CaY2Au3 [P4/mmm, tetragonal]
functional: SCAN+rVV10
D(E) averaged from about 0.2 eV below to about 0.2 eV above EF: 0.608 states/eV per atom

In2GaAl3P6 [P3m1, trigonal]
functional: SOGGA
ΔHf: -0.32 eV per atom

Sn2Sb2STe4 [P-3m1, trigonal]
functional: HSE06 hybrid DFT
electron band mass: 0.12 m0

InGa2AlP4 [Pm]
functional: WC
computed band-gap energy: 1.12 eV

Mg6GaSn [Amm2]
functional: r2SCAN meta-GGA
mean atomic volume: 21.6 Å3/atom

ordered Ga0.5Al0.5As0.75Sb0.25 [C2, monoclinic], biaxially strained by -3% in the (001) plane
functional: DFT (PBEsol)
strain energy: 17.18 meV per atom
average in-plane stress (tensile positive): -3.884 GPa

PtPd2Cu [P4/mmm]
functional: r2SCAN+rVV10
computed band-gap energy: 0.00 eV

BaY2Si6 [R-3m, rhombohedral]
functional: PET-OMat-S (machine-learned potential)
bulk modulus B: 65 GPa